Computed values

At the transition-state theory on HSE06//r2SCAN+rVV10 with r2SCAN+rVV10's prefactor level, a single Pt adatom on monolayer 1T-PtSe2 (remark: the same calculation in r2SCAN+rVV10 missed its lab check on barriers) shows a Γ_hop per path in the easiest direction at 25 °C of 3.3e+10 s⁻¹.